When ZnNiP [P4/nmm, No. 129] is calculated with GGA-PBEsol, the ρ(300 K) is 18.0 uOhm cm.